{"formula": "GaN(0001), with OH on three in four of the top Ga atoms and H2O on the rest", "case": "recoil ejection of Ga(OH) from the surface, kick along the outward normal to the group Ga(OH) as a whole, which has 3 Ga-N bonds to the surface and whose Ga lies 2.34 Å below the highest atom, 1.05 nm² cell at 0 K", "xc": "RPBE on r²SCAN geometries", "remark": "not checked against measurements", "energy to remove a neutral Ga(OH) fragment to infinity without any relaxation [eV]": 5.57}
{"formula": "fcc Au Σ7 (321)[-111] symmetric tilt GB with Pb substituted for Au", "case": "Pb at one atom per 0.32 nm² of GB, loading along the GB normal at 0 K, no Poisson relaxation, 44-site bicrystal cell, narrowest dimension 5.1 Å, GB separation 12 Å, strain from clean bicrystal length L0, σ > 0 in tension", "xc": "RPBE", "normal stress σn (ε = 13.5%) [GPa]": 4.8, "normal stress σn (ε = 21%) [GPa]": 4.0, "normal stress σn (ε = 24%) [GPa]": 3.7}
{"formula": "S adsorbed on clean Cu(100), coverage 7.9 nm⁻²", "case": "reaction S(g) → S(surface), in-plane supercell area: 1.01 nm2", "xc": "rev-vdW-DF2//r²SCAN+rVV10", "remark": "r2SCAN+rVV10 missed its lab check", "mean ΔE_rxn from zero up to this coverage [eV]": -4.45}
{"formula": "all-amorphous Al2O3-on-SiO2 stack", "case": "O atom (bonded to 2 Si at 1.60 to 1.62 Å with an angle of 125°; 4.2 Å from the defect's centre; 2.8 Å into the amorphous SiO2 from the interface) at an O vacancy (charge 0; 2.9 Å into the amorphous SiO2 from the interface) in a stack", "xc": "r²SCAN ΔSCF on HSE06 geometries", "remark": "atoms' shifts narrowly missed their lab check; one small model of the interface; includes this model's interface dipole", "O 1s CLS vs. mean BE inside defect-free a-Al2O3 [eV]": 0.58}